Calculated properties

formula  space group  system  method  remark  theoretical band gap [eV]
SrCa5Ge2Se4S4  Cm  -  G0W0 with spin-orbit coupling  -  2.08
NaLa2Zr2Ta3S10  Cm  -  HSE06  -  0.69
Tm3Ni6Ge2 (thulium nickel germanide)  Im-3m  -  r2SCAN  4f levels left out  0.00
barium yttrium oxide  Pmmn  -  r2SCAN+rVV10  -  3.95
V2W3O14 (vanadium tungsten oxide)  R-3m  -  DD-RSH-CAM with spin-orbit coupling  -  3.01
La47Ni15ZnC (lanthanum nickel zinc carbide)  P1  no spin  r2SCAN  -  0.00
HZO  P-4m2  -  HSE06  -  5.97
Zn5Ga10Se12S8  I-42m  -  G0W0 with spin-orbit coupling  -  2.65
Ti20V3O48 (titanium vanadium oxide)  Cm  -  r2SCAN+U  -  0.00
zinc blende magnesium sulphide  -  -  DD-r2SCANH  -  5.70
RbReF6  R-3  -  HSE06  -  1.97
K16Zn8OTe15  Pmn21  -  r2SCAN+rVV10  -  2.36
Ba2ZnN2 (barium zinc nitride)  I4/mmm  -  r2SCAN  -  0.73
TbIrSe3 (terbium iridium selenide)  Pnma  -  r2SCAN+rVV10  4f levels left out  0.96
RbAlTiO4 (rubidium aluminum titanium oxide)  Pna21  -  an optimally tuned hybrid with spin-orbit coupling  -  7.69
LiTa2N3 (lithium tantalum nitride)  C2/m  -  r2SCAN  -  0.00